{"formula": "gaseous AsOBr2⁻", "case": "singlet, anion of: dibromooxoarsenic", "xc": "ωB97X-D3(BJ)", "Hirshfeld charge on the As atom [e]": 0.22, "Hirshfeld charge on the O atom [e]": -0.48, "Hirshfeld charge on each Br atom [e]": -0.37}
{"formula": "gaseous As(OMe)⁺", "case": "doublet, cation of: methoxoarsenic", "xc": "ωB97X-D3(BJ)", "Hirshfeld charge on the As atom [e]": 0.81, "Hirshfeld charge on the methoxo ligand [e]": 0.19, "Hirshfeld spin population on the As atom": 0.89, "Hirshfeld spin population on the methoxo ligand": 0.11}
{"formula": "gaseous As(OH)2", "case": "name: dihydroxoarsenic", "xc": "ωB97X-D3(BJ)", "Hirshfeld charge on the As atom [e]": 0.28, "least positive Hirshfeld charge on one hydroxo ligand [e]": -0.14, "most positive Hirshfeld charge on one hydroxo ligand [e]": -0.13, "Hirshfeld spin population on the As atom": 0.80, "lowest Hirshfeld spin population on one hydroxo ligand": 0.09, "highest Hirshfeld spin population on one hydroxo ligand": 0.11}
{"formula": "gaseous AsO2Cl⁺", "case": "doublet, cation of: chlorodioxoarsenic", "xc": "ωB97X-D3(BJ)", "Hirshfeld charge on the As atom [e]": 0.87, "least positive Hirshfeld charge on one O atom [e]": -0.17, "most positive Hirshfeld charge on one O atom [e]": 0.05, "Hirshfeld charge on the Cl atom [e]": 0.25, "Hirshfeld spin population on the As atom": 0.03, "lowest Hirshfeld spin population on one O atom": 0.02}
{"formula": "gaseous AsPhCl2", "case": "name: dichloro(phenyl)arsine", "xc": "ωB97X-D3(BJ)", "Hirshfeld charge on the As atom [e]": 0.31, "Hirshfeld charge on the phenyl ligand [e]": -0.01, "Hirshfeld charge on each Cl atom [e]": -0.15}